DFT results

Crystal  Space group  System  Functional  Remark  Result
adsorbed-state conversion of Ti(NH)F3 into Ti(HF)NF2 on (100)-oriented TiN with nitrogen/titanium surface termination  -  -  rev-vdW-DF2  this method missed its lab check  ETS − EIS, with the adsorbed reactant as initial state 2.44 eV
interstitial O in amorphous In-Ga-Zn oxide (In:Ga:Zn = 5:1:6)  -  at a site where it rests at charge 0 as a peroxide ion, with O bonded to Ga at 1.88 Å, In at 2.37 Å, and O bonded to Zn at 2.01 Å, Zn at 2.12 Å, In at 2.36 Å, Fermi level at the conduction band minimum, against ½O2  HSE06  a learned potential made the glass; not checked against measurements, and a related check on crystals missed; a single hole may be bound too weakly; one site in one model; includes a lasting rearrangement of the glass  formation energy in charge state -1 0.35 eV
Al in place of one Si atom 0.4 Å below the Si-terminated ZrSi2(021) surface  -  axes c < a < b  rev-vdW-DF2  this method missed its lab check on pure metals  Al-for-Si substitution energy vs. solid aluminum and silicon 0.40 eV; seg. energy (ref. like site at depth 5.3 Å, negative favors this site) 0.09 eV
the reaction SiOC(CF3)(CHC(CF3)(O))* → hfac* + Si* on Ru(0001)  -  hfac: hexafluoroacetylacetonate  harmonic transition-state theory on optB88-vdW//rev-vdW-DF2  the same calculation in rev-vdW-DF2 missed its lab check on barriers  200 °C forward rate constant, log10(k/s⁻¹) 8.2; 300 °C forward rate constant, log10(k/s⁻¹) 9.0; 400 °C forward rate constant, log10(k/s⁻¹) 9.6; 300 °C reverse rate constant per site at unit coverages, log10(k/s⁻¹) 8.9
the aqueous cleavage of the Ge-H bond of Ge(GeH3)2(SiH3)-H (a cluster model of SiGe) by water  -  3 further explicit waters, in pure water, direct path with no adduct  LC-ωPBE-D3(BJ)/SMD//B3LYP-D4  this method missed its lab check  reactant-complex free energy at 25 °C, referenced to the free reactants 20.1 kJ mol⁻¹; ΔG‡ vs. separated reactants (Ge–O formation, Ge–H cleavage, 4 H transfers, 25 °C) 197.8 kJ mol⁻¹; G(product complex) − G(separated reactants) at 25 °C 28.7 kJ mol⁻¹
Si(001)-(2×1)-H surface  -  reaction PH3(g) + H* → PH2* + H2(g) (exchange with a surface group; the two bonds swap partners) at a surface Ge atom next to Ge, 2.36 nm² cell  transition-state theory on rev-vdW-DF2//r²SCAN+rVV10  not checked against measurements  log10 of the gas-surface reaction rate in s⁻¹ per free site at a reactant gas pressure of 1 Torr and 400 °C -10.0; log10 of the gas-surface reaction rate in s⁻¹ per free site at a reactant gas pressure of 1 Torr and 600 °C -7.0; log10 of the gas-surface reaction rate in s⁻¹ per free site at a reactant gas pressure of 1 Torr and 800 °C -5.0; log10 of the gas-surface reaction rate in s⁻¹ per free site at a reactant gas pressure of 1 Torr and 1000 °C -3.6
Na-Ga co-doped wurtzite ZnO with 4.17% Na and 4.17% Ga on the cation sites  -  stress-free, one quasi-random Zn44Na2Ga2O48 cell, single domain  LDA  the same calculation in r2SCAN+rVV10 missed its lab check  piezoelectric coefficient d33 12.0 pm/V; piezoelectric coefficient d31 -6.0 pm/V; piezoelectric coefficient d15 -13.8 pm/V; effective piezoelectric coefficient d33,f of a clamped film along c 5.75 pm/V
amorphous AlOF  -  reaction AlCl2* + F* → Al vacancy + AlFCl2(g) at a top Al atom (originally bonded to 4 F and 2 O), in a rebuilt form of the surface, 1.39 nm² cell  ωB97M-V//r²SCAN+rVV10  not checked against measurements; a state may be metastable; one site of one small amorphous model  E_des of the etch product 5.25 eV
intermetallic Al5Mo  R-3c  Al vacancy (V_Al), the 18e Al site  LAK + defect scattering theory  not checked against measurements; may not be converged with the cell's size  Δρ0,avg/c in the dilute limit 11.3 μΩ cm per at.%
CHF2⁺ + CHF2 + 2e⁻ channel in electron ionization of gaseous CHF2CHF2  -  parent molecule: 1,1,2,2-tetrafluoroethane  r²SCAN-D4//ωB97X-D3(BJ)  -  Eth (thermochemical, 0 K) 12.46 eV
CH3CCH* dissociation into CH3CC* and H* on the Si-terminated C49-TiSi2(021) surface (a < c < b)  -  -  harmonic transition-state theory on r²SCAN+rVV10//rev-vdW-DF2  the same calculation in rev-vdW-DF2 missed its lab check on barriers  200 °C forward rate constant, log10(k/s⁻¹) 8.6; 300 °C forward rate constant, log10(k/s⁻¹) 9.4; 400 °C forward rate constant, log10(k/s⁻¹) 10.0; 300 °C reverse rate constant per site at unit coverages, log10(k/s⁻¹) 8.7; log10 of the reaction probability per gas-surface collision at 300 °C 0.0
amorphous Ga-Zn oxide (Ga:Zn = 1:5)  -  Zn atom (neighbours O at 1.96, 1.97, 1.99 and 2.07 Å; H at 1.73 Å; nearest metal Zn at 2.93 Å; 1.73 Å from the defect) at interstitial H (charge 0; as H on metal; nearest metals Zn at 1.7 Å, Zn at 1.8 Å, Zn at 2.4 Å, Zn at 2.7 Å and Zn at 3.4 Å)  HSE06 on r²SCAN geometries  a learned potential made the glass; the structure isn't a minimum in HSE06; the isotropic part lacks core polarization; this form is never the stable one in HSE06  ⁶⁷Zn Fermi contact coupling constant -68.2 MHz; smallest-magnitude principal component of the zinc-67 hyperfine interaction -55.1 MHz; intermediate-magnitude principal value of the ⁶⁷Zn hyperfine tensor -62.0 MHz; largest-magnitude principal value of the ⁶⁷Zn hyperfine tensor -87.6 MHz